Simulation summary

## RbAg2FeF8 (P-1)
r2SCAN+U results
average silver spin moment with its induced spin polarisation included: 1 μB
average iron spin moment with its induced spin polarisation included: 5 μB

## AsLaRu2Si (#107), Mössbauer signal from 99Ru nuclei
r2SCAN results
isomeric shift of ruthenium referred to Ru metal: -0.44 mm/s
nuclear quadrupole coupling constant of ruthenium: -0.20 mm/s
EFG tensor eigenvalue Vzz for Ru: -2.57 ×10²¹ V/m²
Ru quadrupolar asymmetry parameter ηQ: 0.44